## gadolinium-doped HfO₂ in the polar Pca2_1 phase, Gd on 12.5% of cation sites with compensating V_O on 3.12% of O sites, lattice-matched to the polar phase's (111) plane under +2% biaxial strain, own minimum-energy orientation, cation disorder from a single Hf₂₈Gd₄O₆₂ SQS
PBEsol results
remark: not checked against measurements
short lattice constant of the pseudocubic cell: 5.112 Å
intermediate pseudocubic lattice constant: 5.140 Å
longest pseudocubic lattice constant: 5.280 Å

## non-polar orthorhombic (Pbcn) HfO2 with Se on 3.12% of the anion sites, no applied stress or strain, modeled with a Hf₃₂O₆₂Se₂ cell
r2SCAN+rVV10 results
remark: not checked against measurements
short lattice constant of the pseudocubic cell: 4.962 Å
intermediate pseudocubic lattice constant: 5.229 Å
longest pseudocubic lattice constant: 5.726 Å

## Al/Nb-codoped HfO₂ in the antipolar Pbca phase, 6.25 cation% Al and 6.25 cation% Nb, lattice-matched to the polar phase's (001) plane under +2% biaxial strain, own minimum-energy orientation, cation disorder from a single Hf₂₈Al₂Nb₂O₆₄ SQS
PBEsol results
remark: not checked against measurements
short lattice constant of the pseudocubic cell: 4.879 Å
intermediate pseudocubic lattice constant: 5.080 Å
longest pseudocubic lattice constant: 5.335 Å

## holmium-doped tetragonal ZrO₂ (space group P42/nmc) with Ho on 6.25% of its cation sites and compensating vacancies on 1.56% of its O sites, relaxed lattice parameters and positions (zero stress), one Zr₃₀Ho₂O₆₃ SQS, no configurational averaging
LDA results
remark: not checked against measurements
short lattice constant of the pseudocubic cell: 5.045 Å
intermediate pseudocubic lattice constant: 5.053 Å
longest pseudocubic lattice constant: 5.096 Å